Calculated properties

MACE-MPA-0 (machine-learned potential) predicts that the (100) facet of triclinic Ga2Cu3Au6 [P-1, No. 2] (film 13.7 angstroms in thickness) (remark: doubtful: the cells may differ in a second way, such as a distortion that only some of them made, so their differences needn't come from the stated change) has a γ_surf of 0.73 J/m^2. HSE gives the (100) facet of tetragonal GaCd2AgO4 [I-42m, No. 121] (film 12.8 angstroms in thickness) a VBM depth below vacuum of 7.53 eV. r²SCAN predicts that the (11-20) facet of trigonal Mo3V2Nb4 [P-3m1, No. 164] (film 9.0 angstroms in thickness) has a work function of 4.56 eV. mBEEF gives a slab model of the (11-20) surface of ordered YAs0.5Sb0.5 (thickness ≈ 8 Å, indices referred to the ordered cell) a VBM depth below vacuum of 3.95 eV. r²SCAN+D3(BJ)-ATM predicts that N incorporated on the O sublattice (1-fold site) in a sheet of CuSO4 (cupric sulfate) (1 out of 16) (remark: not the ground state; doubtful) has an electron affinity χ of 7.40 eV. GGA-PBEsol predicts that the (010) facet of orthorhombic Pt3Fe2 [Fdd2, No. 43] (film 6.5 angstroms in thickness) has a γ_surf of 2.51 J/m^2. LDA gives Mn incorporated on the Al sublattice in chalcopyrite copper aluminum selenide (1 out of 8) a net spin magnetization integrated over the cell of 4.002 μ_B and a highest spin magnetic moment among all atomic sites of 4.364 μ_B. EAM (force field) predicts that orthorhombic MoW5Ta [Fmm2, No. 42] has a volume per atom of 16.1 Å^3/atom. DD-RSH-CAM gives a neutral S monovacancy (site 4 of 7) in monoclinic ZrHf3S7Se [Pm, No. 6] (supercell of 24 atoms) (remark: doubtful: a hybrid seldom loses a moment, so this one has probably kept a false state from its start) a calculated largest gap near EF of 1.155 eV, a calculated electronic gap between occupied and empty levels of 0.191 eV, a net spin magnetization integrated over the cell of 0.000 μ_B and a highest spin magnetic moment among all atomic sites of 0.025 μ_B. MACE-MPA-0 (machine-learned potential) gives Tl3AsO4 [P63] a volume per atom of 24.5 Å^3/atom. PBEsol+DMFT gives tetragonal AgNiPd6 [P4/mmm, No. 123] a largest persistent d-electron local moment in the paramagnet of 0.866 μ_B and a maximum equal-time d-shell moment of 1.051 μ_B. r²SCAN+SOC gives the (11-20) facet of hexagonal InAg2Au3 [P-6m2, No. 187] (film 8.9 angstroms in thickness) a work function of 4.45 eV. TPSSh predicts that Ti incorporated on the Rh sublattice in orthorhombic SnRhCuSe4 [Imma, No. 74] (1 out of 4) has a calculated electronic gap between occupied and empty levels of 0.000 eV. r²SCAN+D3(BJ) predicts that the neutral In self-interstitial in monoclinic InSc6S4 [P2_1/m, No. 11] (supercell of 44 atoms) has a near-Fermi-level density of states (DOS, window half-width ≈ 0.4 eV) of 0.555 states/eV per atom. HSE gives tetragonal Li4RbK3Te4 [I4mm, No. 107] a mass per unit volume of 3.347 g/cc, an average nearest-neighbor distance ⟨dNN⟩ of 3.090 Å, an a of 6.870 Å, a lattice constant c of 15.58 Å, a mean Rb–neighbor distance (14 nearest neighbors) of 3.849 Å and a mean K–neighbor distance (14 nearest neighbors) of 3.825 Å. TM predicts that cubic AlCu4 [P2_13, No. 198] has a near-Fermi-level density of states (DOS, window half-width ≈ 0.4 eV) of 0.310 states/eV per atom. r²SCAN gives VIr2Co [P4/mmm] an a of 3.764 Å and a lattice constant c of 3.613 Å. PET-MAD-S 1.6 (machine-learned potential) predicts that monoclinic Zn5LiCu8 [C2/m, No. 12] has a transverse sound velocity vt of the polycrystalline aggregate of 2.525 km/s and a Debye temperature ΘD from the average sound velocity of 364.4 K. HISS gives Sc substituting for Mo in CaMoO4 [C2/c] (1 in 4) a calculated electronic gap between occupied and empty levels of 0.692 eV, a net spin magnetization integrated over the cell of 3 μ_B and a highest spin magnetic moment among all atomic sites of 0.847 μ_B. GGA-PBEsol predicts that a neutral P-on-Ga antisite defect (next to 3 As and 1 P) in trigonal Ga3PAsSb [P3m1, No. 156] (36-atom host supercell, chemical potentials taken from the elemental phases) has a defect formation energy of 2.25 eV. LDA predicts that monoclinic Ga2SSe2 [Cm, No. 8] has a harmonic average of the effective mass of holes over crystal directions of 0.798 mₑ. HSE gives hexagonal SnAuHf4N2 [P-6m2, No. 187] (remark: doubtful: it includes the strain energy of another functional's geometry) a formation enthalpy of -1.10 eV per atom. PBEsol+D3(BJ) predicts that a neutral In monovacancy (site 2 of 4) in orthorhombic In6P2As3Sb [Pmm2, No. 25] (supercell of 24 atoms) has a calculated electronic gap between occupied and empty levels of 0.000 eV. SCAN+rVV10 gives a neutral H interstitial in CoPdGe4 [R-3m] (24-atom cell, from the pure elements) (remark: doubtful: it includes the strain energy of another functional's geometry) a defect formation energy of 0.87 eV.